r2SCAN meta-GGA predicts that La3Y3Bi3Te2Se (Cm, monoclinic) has a mean separation ⟨d⟩ between tellurium and its 6 closest neighbors of 3.200 Å and a mean separation ⟨d⟩ between selenium and its 6 closest neighbors of 3.083 Å.
r2SCAN meta-GGA gives LaIn2BiTe2S2 (P2/m, monoclinic) a mean separation ⟨d⟩ between tellurium and its 6 closest neighbors of 3.202 Å and a mean separation ⟨d⟩ between sulfur and its 6 closest neighbors of 3.228 Å.
r2SCAN meta-GGA gives Y6Sb3Te2Se (C2/m, monoclinic) a mean separation ⟨d⟩ between tellurium and its 6 closest neighbors of 3.112 Å and a mean separation ⟨d⟩ between selenium and its 6 closest neighbors of 2.966 Å.
r2SCAN meta-GGA gives Rb2LaBiTe4 (P2/m, monoclinic) a mean separation ⟨d⟩ between tellurium and its 6 closest neighbors of 3.453 Å.
DFT (PBEsol) predicts that Sr5Te4Se (C2/m) has a mean separation ⟨d⟩ between tellurium and its 6 closest neighbors of 3.287 Å.
HSE06 hybrid DFT gives Ca4Sn2TeSe5 (C2/m, monoclinic) a mean separation ⟨d⟩ between tellurium and its 6 closest neighbors of 3.112 Å and a mean separation ⟨d⟩ between selenium and its 6 closest neighbors of 3.019 Å.
r2SCAN meta-GGA gives La3Y3Bi3TeSe2 (Cm) a mean separation ⟨d⟩ between tellurium and its 6 closest neighbors of 3.173 Å and a mean separation ⟨d⟩ between selenium and its 6 closest neighbors of 3.065 Å.
r²SCAN+D3(BJ) predicts that Te2PtS6 (C2/m, monoclinic) has a mean separation ⟨d⟩ between tellurium and its 6 closest neighbors of 2.716 Å.
r2SCAN meta-GGA predicts that MgPb2SnTe3S (Pm, monoclinic) has a mean separation ⟨d⟩ between tellurium and its 6 closest neighbors of 3.245 Å and a mean separation ⟨d⟩ between sulfur and its 6 closest neighbors of 3.012 Å.
HSE06 hybrid DFT predicts that Pb6S2Te3Se (Amm2, orthorhombic) has a mean separation ⟨d⟩ between tellurium and its 6 closest neighbors of 3.208 Å.